Computed values

r²SCAN+rVV10 predicts that CuAgI2 (space group I-42d, tetragonal) has a relative total energy ΔE in the α-NaFeO2 structure of 99 meV atom⁻¹.